DFT results

Within PBEsol, Al2 Ba1 Ga1 Si1 (I4mm, No. 107) is found to have a K_0 of 61 GPa.
Au2 Mn1 (I4/mmm, No. 139) was studied in PET-OMat-S (machine-learned potential), where its formation enthalpy equals -0.14 eV/atom.